Simulation summary

Task: estimate the HSE06 on r2SCAN geometries result for an O atom (bonded to 1 In and 3 Zn; 2.61 Å from the defect) at an O vacancy holding one H (charge -1; as H on metal; the missing O was bonded to 3 In; nearest metals In at 1.9 Å, In at 2.0 Å, In at 2.2 Å, Zn at 3.0 Å and In at 3.1 Å) in amorphous InGaZnO4 (remark: such values missed their lab check; a learned potential made the glass; it may ionize in a larger cell; metals trap two of the electrons, and in HSE06 such forms are almost never as stable as charge +1).
Answer: electric quadrupole coupling constant C_Q of the O-17 nucleus -1.87 MHz

Task: estimate the RPBE//rev-vdW-DF2 result for the surface step CCHCH2CCCH2CH2CHO* + O* → CCHCH2CCCH2CH2CO* + OH* on the (0001) face of ruthenium (remark: not checked against measurements).
Answer: ΔE of reaction with adsorbates at infinite separation 0.08 eV

Q: What does RPBE give for the Cu vacancy on Al-terminated C2/m CuAl(11-1) (top atoms shifted to the lowest form found in the cut's own cell, cell with β = 125°) (remark: not checked against measurements; its lowest form is Al vacancy plus Al on Cu's site; this form of the face wouldn't be stable in equilibrium)?
A: The ΔE_f^eff vs. stoichiometric bulk at 300 °C is -0.08 eV.

Q: What does rev-vdW-DF2//r2SCAN+rVV10 give for hydroxylated anatase TiO2(001), with 4.7 terminal OH per nm², after replacing 0.8 OH per nm² by Cl (1.28 nm² cell) (remark: a rebuilt layer, which a real surface needn't reach)?
A: The shift of the vacuum level from the unmodified surface, relative to the potential deep in the slab is 0.28 eV.

Q: What does harmonic transition-state theory on rev-vdW-DF2 give for the reaction cyclo[CH(SiH)CHCHCHCH]* → (Cp)* + SiH* on Si-terminated C49-TiSi2(021) (axes a < c < b) (remark: this method missed its lab check on barriers)?
A: The log10(k_f/s⁻¹) at 200 °C is 8.1, the log10(k_f/s⁻¹) at 300 °C is 9.2, the log10(k_f/s⁻¹) at 400 °C is 10.0 and the log10 k_b (s⁻¹ per site, unit coverages) at 300 °C is 8.1.

Q: What does harmonic transition-state theory on rev-vdW-DF2 give for splitting of CH2NC* into CH2* + CN* on the mixed aluminum/cobalt-terminated CoAl(110) surface (remark: this method missed its lab check on barriers; the program warned about an electronic state; the barrier may be far too high, as the path may not begin at the reactant's lowest pose)?
A: The log10(k_f/s⁻¹) at 200 °C is 5.7, the log10(k_f/s⁻¹) at 300 °C is 6.9, the log10(k_f/s⁻¹) at 400 °C is 7.7 and the log10 k_b (s⁻¹ per site, unit coverages) at 300 °C is 2.5.

Task: estimate the ωB97M(2)//PBE0-D3(BJ) result for the gas-phase reaction TiCpEt3 → TiCpHEt2 + C2H4 (remark: not checked against measurements).
Answer: 298 K reaction enthalpy 116.2 kJ mol⁻¹

Task: estimate the HSE06 on r2SCAN geometries (VASP) result for substitutional As solute on the Ge site at a coherent (111) twin boundary in Ge (space group #227) (in the q = +1 charge state) (remark: not checked against measurements).
Answer: segregation energy at the site closest to the fault plane (negative = bound) -0.026 eV

Q: What does HSE06 on r2SCAN geometries give for an O atom (bonded to 4 Zn; 2.97 Å from the defect) at an O vacancy (charge +2; the missing O was bonded to 3 In and 2 Zn; nearest metals In at 2.5 Å, In at 2.5 Å, Zn at 2.5 Å, In at 2.6 Å and Zn at 2.7 Å) in indium zinc oxide (amorphous, 1 In per 5 Zn) (remark: such values missed their lab check; a learned potential made the glass)?
A: The electric quadrupole coupling constant C_Q of the O-17 nucleus is 4.46 MHz.

Q: What does PBEsol on r2SCAN geometries give for substitutional Cr solute on the Au site at a coherent (111) twin boundary in Au (space group #225) (remark: not checked against measurements)?
A: The segregation energy at the site closest to the fault plane (negative = bound) is 0.040 eV and the segregation energy at the lowest-energy site near the fault (negative = bound) is 0.011 eV.

Q: What does rev-vdW-DF2 give for P* on Co/Si-terminated CoSi2(110) (remark: this method missed its lab check)?
A: The formation energy w.r.t. PH3(g) + H2(g) is -1.08 eV.

Q: What does rev-vdW-DF2//r2SCAN+rVV10 give for tricarbonyl(trimethylenemethane)ruthenium adsorbed on a full inhibitor layer of butylphosphonic acid (bound by BuPO3H2 + OH* → PC4H10O3* + H2O; 5.4 per nm²), less one molecule per cell, on amorphous Al2O3 with 7.2 OH per nm² (1.11 nm² cell) (remark: not checked against measurements; one patch of a glass that a learned potential made; the reference layer relaxed to a lower form; the slab has a lower form)?
A: The molecular adsorption energy, E(surface + molecule) − E(surface) − E(molecule) is -0.53 eV.

Task: estimate the r2SCAN-D4/SMD//B3LYP-D4 result for Y-O bond breaking by HF(aq) in Y2O3 modeled as an YCl2(H2O)-OY(OH)2(H2O) cluster (+3 explicit H₂O, c(etchant) = 1 mol/L, metal first coordinates the entering group, alternative to the most favorable path found) (remark: this method missed its lab check; the metal has fewer neighbors than in many solids, so may react far more easily than its film; the metal may hold too few waters; ωB97M-V's barriers on metals are below measured ones; forms with a further bridge, which can be much lower, were left out).
Answer: overall free-energy barrier ΔG‡ (25 °C, largest climb from the reactants or any earlier minimum) 43.2 kJ mol⁻¹

Task: estimate the transition-state theory on optB88-vdW//r2SCAN+rVV10 result for the reaction OH* + aniline → NHPh* + H2O on Co native oxide surface model: wurtzite CoO(0001), 5.7 OH/nm², all bridging (in-plane cell area 1.40 nm², pressure of the gas 10 Pa) (remark: not checked against measurements; this method nearly closes the oxide's gap).
Answer: k_B T² d ln k_des/dT for the gaseous product at 250 °C 0.70 eV and decadic logarithm of the rate constant for release of the gaseous product from the surface in s⁻¹ at 250 °C 9.8

Q: What does HSE06 give for nitrogen-site sulfur (S_N) in beta-Si3N4 (space group #176) (most favourable atomic arrangement for each defect charge) (remark: not checked against measurements)?
A: The min eig(P_ij), elastic dipole tensor, q = +1, E_F − E_VBM = 0 (positive for expansion) is 9.9 eV, the intermediate principal double-force moment of the defect (elastic dipole, positive = expansive), charge +1, Fermi level at the top of the valence band is 22.5 eV and the largest principal value of the elastic dipole tensor in charge state +1 with the Fermi level at the VBM (positive for lattice expansion) is 22.5 eV.

Q: What does scalar-relativistic r2SCAN give for an isolated system of one neutral calcium atom and one neutral tin atom (most stable electronic state found)?
A: The energy of the highest occupied orbital at an internuclear distance of 1.2 Å is -3.87 eV, the energy of the highest occupied orbital at an internuclear distance of 1.3 Å is -3.73 eV, the energy of the highest occupied orbital at an internuclear distance of 1.4 Å is -3.62 eV, the energy of the highest occupied orbital at an internuclear distance of 1.5 Å is -3.53 eV, the energy of the highest occupied orbital at an internuclear distance of 1.6 Å is -3.45 eV and the energy of the highest occupied orbital at an internuclear distance of 1.8 Å is -3.28 eV.

Q: What does B2GP-PLYP-D3(BJ)//ωB97X-D3(BJ) give for the gas-phase dissociative electron attachment e⁻ + Ta(vinyl)F4 → TaF4 + C2H3⁻ (remark: not checked against measurements)?
A: The thermochemical threshold at 0 K is 2.88 eV.

Task: estimate the r2SCAN+rVV10 result for MeOH adsorbed on hydroxylated monoclinic HfO2(-111), with 2.3 terminal OH, 2.3 bridging OH and 2.3 H2O per nm² (molecular adsorption, coverage 0.76 nm⁻²).
Answer: net QTAIM charge of the adsorbate 0.03 e and VL shift upon adsorption -0.42 eV

Q: What does HSE06 on r2SCAN geometries give for a Ga atom (with a share of the trapped electrons; neighbours O at 1.84, 1.89 and 1.97 Å; nearest metal In at 2.71 Å; 2.24 Å from the defect) at an O vacancy holding one H (charge -1; as H on metal; the missing O was bonded to 2 In and 2 Ga; nearest metals Ga at 1.8 Å, Ga at 2.2 Å, In at 2.3 Å, In at 2.3 Å and Ga at 3.4 Å) in amorphous In-Ga-Zn oxide (In:Ga:Zn = 4:1:1) (remark: such values missed their lab check; a learned potential made the glass; the structure isn't a minimum in HSE06; it may ionize in a larger cell; metals trap two of the electrons, and in HSE06 such forms are almost never as stable as charge +1)?
A: The ⁷¹Ga quadrupole coupling constant (C_Q) is -28.2 MHz and the EFG asymmetry parameter η is 0.60.

Q: What does LDA give for wurtzite GaN alloyed with Be and Ge at 8.33% and 8.33% of the cation sites, respectively (zero stress, one Ga40Be4Ge4N48 special quasirandom structure (SQS)) (remark: not checked against measurements)?
A: The open-circuit LA velocity along c, v_L^D is 8.19 km/s.

Q: What does r2SCAN+rVV10//rev-vdW-DF2 give for the reaction Rh(CH2CHCH2)* → Rh(CH2CHCH)* + H* on Rh(211) (remark: the same calculation in rev-vdW-DF2 missed its lab check; the slab's lower magnetic state isn't used)?
A: The forward barrier E_a,fwd, referenced to the adsorbed reactant is 0.47 eV.

Task: estimate the transition-state theory on rev-vdW-DF2//r2SCAN+rVV10 (no better than guessing on published processes) result for the initial uptake of tricarbonyl(trimethylenemethane)ruthenium after the inhibitor trimethoxy(propyl)silane (100 Pa; a layer with a one-molecule gap in each cell wherever it stays) on bare Ru(0001) versus AlN(0001), with NH2 on three in four of the top Al atoms and NH3 on the rest (precursor at 10 Pa) (remark: this method missed its lab check on sticking probabilities; first steps on ideal surfaces, not a film's selectivity; this approach missed its lab check on selectivity; uptake on AlN may be too low; uptake on Ru(0001) may be too high).
Answer: log10 of the relative uptake rate on Ru(0001) versus AlN at 150 °C 20.4, log10 of the relative uptake rate on Ru(0001) versus AlN at 250 °C 17.3 and log10 of the relative uptake rate on Ru(0001) versus AlN at 350 °C 15.1

Task: estimate the TASK on r2SCAN+rVV10 geometries result for 2H-phase WSe2 (P63/mmc) with 12.5% substitution of Nb for W (dopant density 2.0×10²¹ cm⁻³) (layered bulk crystal, periodic neutral dopants, pristine r2SCAN+rVV10 cell, no SOC) (remark: not checked against measurements).
Answer: Nb character at the bottom of the conduction band 2.3 % and minority-minus-majority spin splitting of the conduction band minimum (CBM) 0.008 eV

Task: estimate the rev-vdW-DF2//r2SCAN+rVV10 result for the reaction H* + H* → H2(g) (recombinative desorption) at neighbouring atoms of two dimers in one row (Si-H and Si-H) on otherwise clean Si(001)-2×1, with one Sn atom in the nearest like top site that isn't bonded to the site (2.36 nm² cell) (remark: not checked against measurements; a bare dimer is flat rather than buckled in some state; includes a rearrangement after desorption).
Answer: energy of desorption of the gaseous product -0.50 eV